We ran DFT-r2SCAN on CsHSO3 in R3m and found that its net spin moment is 0.0 μB/atom.
We ran DFT-r2SCAN on BeH2B2O5 in C2 and found that its net spin moment is 0.0 μB/atom.
We ran DFT-PBE on CsAu in Cmcm and found that its net spin moment is 0.0 μB/atom.
When Na7Fe3O10 in C2/m is calculated with r2SCAN+U (remark: the magnetic order is undecided), the net spin moment is 0.0 μB/atom.
We ran DFT-r2SCAN on NbP2O7 in P21 and found that its net spin moment is 0.1 μB/atom.
When HfZr2O in C222_1 is calculated with DFT-r2SCAN, the net spin moment is 0.0 μB/atom.
We ran DFT-r2SCAN on Ti6AgZn2 in I4/mmm and found that its net spin moment is 0.0 μB/atom.
We ran r2SCAN+U on GeVO4 in I4_1md and found that its net spin moment is 0.0 μB/atom.
We ran DFT-r2SCAN on CsFeF4 in P-62m and found that its net spin moment is 0.0 μB/atom.
When ZnMnS2 in P-4m2 is calculated with DFT-r2SCAN, the net spin moment is 0.0 μB/atom.
We ran r2SCAN+rVV10 on Ba2OSe in R-3m and found that its net spin moment is 0.0 μB/atom.
We ran DFT-r2SCAN on Th7C5 in Immm and found that its net spin moment is 0.0 μB/atom.